At the DFT-r2SCAN level, Ga5Si (P-1) shows a formation energy per atom of 0.0 eV/atom.
According to r2SCAN+U, CaNiMoO6 (P-1) has a net magnetic moment μ of 0.0 μ_B/atom.
According to DFT-r2SCAN, MnCr2VTe6 (P-31m) has a formation energy per atom of -0.5 eV/atom.
According to DFT-r2SCAN, the (140) surface of CoPd5Ge3 (Amm2) has an E_surf of 1.3 J m-2.